Computed values

ZnRh₂O₄ spinel, holes in the valence band / HSE06 with spin–orbit coupling / S (300 K, doping 1e+18 cm⁻³) 758 μV/K / S (300 K, doping 1e+19 cm⁻³) 560 μV/K / S (300 K, doping 1e+20 cm⁻³) 363 μV/K / S (300 K, doping 1e+21 cm⁻³) 177 μV/K
AgZnRhF₆ (P3̄1c) / r2SCAN / per-axis rms displacement of Ag atoms from equilibrium at 0 K 0.046 Å / per-axis rms displacement of Zn atoms from equilibrium at 0 K 0.047 Å / per-axis rms displacement of Rh atoms from equilibrium at 0 K 0.038 Å / per-axis rms displacement of F atoms from equilibrium at 0 K 0.066 Å
La₃AlVSe₇ (P6₃) / r2SCAN+rVV10 and HSE06 / elastic tensor component C11 91.2 GPa / elastic tensor component C12 26.1 GPa / elastic tensor component C13 46.2 GPa / elastic tensor component C33 62.6 GPa / elastic tensor component C44 34.2 GPa
LaTe2 (Pma2) / PBEsol with spin–orbit coupling / phonon cutoff energy 19 meV